Computed values

- Mg6IrGe2H6 (I4/mmm, No. 139): r²SCAN density 4.01 g cm⁻³, decomposition energy ΔEd (compound minus competing phases) 68 meV per atom, atomization energy per atom 2.93 eV atom⁻¹, electronic density of states at the Fermi level N(EF) 0.16 per eV per atom
- KAg2S2 (I4/mmm): the learned potential PET-MAD, at its own relaxed structure and not DFT's volume of the structure optimised with an ML potential alone 22.21 A^3/atom, energy of formation from structural optimisation using only a machine-learning force field -0.485 eV atom⁻¹, ΔE_hull from MLFF-only structural relaxation 86 meV per atom
- GeWO4 (C2/c, No. 15): the Wannier-Mott model (on r2SCAN's masses and permittivity) Wannier-Mott exciton binding energy 0.354 eV, Wannier-Mott exciton radius 4.3 Å
- Cs3Pt2Ge2H (Cmcm, No. 63): a learned potential, on a structure that the potential relaxed and DFT didn't MLIP-relaxed volume (no DFT relaxation) 33.40 A^3/atom, formation energy from a machine-learning potential on its own relaxed structure without DFT relaxation -0.260 eV atom⁻¹, MLP-predicted formation energy with respect to competing phases for a structure relaxed by the MLP only, without DFT 64 meV per atom
- BeSnF4 (P21): r²SCAN hydrostatic piezoelectric coefficient dh 22.6 pC/N, highest piezoelectric charge constant in shear 30.6 pC/N, highest piezoelectric coupling k² for thickness-shear vibration 20.5 %
- CsTaO2F2 (P-62m): r²SCAN calculated minimum direct band gap 4.48 eV, calculated band gap in the presence of spin-orbit coupling 3.72 eV
- lanthanum diantimonide (Cmce, No. 64): r2SCAN+rVV10 magnetic moment per atom 0.00 μB/atom
- Rb2ZrSF4 (Immm, No. 71): r2SCAN+rVV10 atomic volume 21.0 A^3/atom
- NaAgY2S4 (Imma, No. 74): r²SCAN largest principal effective mass of holes 1.01 m_e, VB1–VB2 splitting at the VBM 0.10 eV, valence-band complexity factor 3.1
- HfSn2S6 (P-31m, No. 162): r2SCAN+rVV10 largest principal effective mass of holes 3.33 m_e, VB1–VB2 splitting at the VBM 0.35 eV, minimum interband spacing to the next-higher band over near-edge electron states 0.69 eV, closest approach in energy of the top valence band to the next lower band around the VBM 0.26 eV
- In4TeSe5 (P1, No. 1): r2SCAN+rVV10 magnetic moment per atom 0.00 μB/atom
- Tl2MgO2 (R-3m, No. 166): rev-vdW-DF2 atomic volume 17.2 A^3/atom
- Li2AgGe (Fm-3m, No. 225): PBE density 5.26 g cm⁻³, decomposition energy ΔEd (compound minus competing phases) 83 meV per atom, atomization energy per atom 2.62 eV atom⁻¹, electronic density of states at the Fermi level N(EF) 0.31 per eV per atom
- ZrTc3Ga2 (P-3m1, No. 164): r²SCAN atomic volume 15.3 A^3/atom
- Y2SnTe (P4/mmm, No. 123): phonons alone in r2SCAN, at 300 K mean free path of conduction electrons at room temperature with the r2SCAN meta-GGA 18.5 nm
- B1 barium sulphide, gap: HSE06: the Bethe-Salpeter equation (on r2SCAN's bands, from HSE06's gap) excitation energy of the lowest bright exciton (using the HSE06 band gap) 2.97 eV